Computed values

| formula | symmetry | system | theory | result |
|---|---|---|---|---|
| Re<sub>3</sub>B<sub>4</sub> | P-3m1, no. 164 | (10-10) surface | DFT-r2SCAN | electron work function 4.9 eV |
| Fe<sub>4</sub>B | P-42<sub>1</sub>c, no. 114 | - | DFT-r2SCAN | formation energy per atom 0.0 eV atom⁻¹ |
| Cu3VO4 | R3c | (11-20) surface | r2SCAN+U | H<sub>2</sub>O adsorption energy at a metal or metalloid cation site -0.47 eV; NH<sub>3</sub> adsorption energy at a metal or metalloid cation site -0.72 eV; H<sub>2</sub>O adsorption energy minus NH<sub>3</sub> adsorption energy on a metal/metalloid cation 0.25 eV |
| Y<sub>4</sub>Ta<sub>12</sub>O<sub>35</sub>Se | P1, no. 1 | no spin | r2SCANh | theoretical bandgap energy 2.7 eV |
| LaBN<sub>2</sub> | R-3c, no. 167 | - | DFT-r2SCAN | net magnetization 0.0 μB per atom |
| Nb3Ge2 | P4/mbm | - | DFT-r2SCAN | shear modulus μ 96 GPa; elastic modulus 245 GPa |
| La<sub>2</sub>Tm<sub>3</sub>Ru<sub>2</sub> | C2/c, no. 15 | (111) surface | DFT-PBEsol | electron work function 2.8 eV |
| Li<sub>2</sub>CdCl<sub>4</sub> | Fd-3m, no. 227 | - | r2SCAN+rVV10 | compression modulus 36 GPa |
| LaCo<sub>2</sub>B<sub>2</sub> | I4/mmm, no. 139 | - | DFT-r2SCAN | formation energy per atom -0.4 eV atom⁻¹ |
| TiRh<sub>3</sub>In<sub>2</sub> | Cmmm, no. 65 | - | DFT-r2SCAN | compression modulus 180 GPa |
| Ca7GdOF15 | P-6m2 | - | DFT-r2SCAN | formation energy per atom -4.0 eV atom⁻¹ |
| Si<sub>3</sub>C<sub>5</sub> | P-43m, no. 215 | - | r2SCAN+rVV10 | net magnetization 0.0 μB per atom |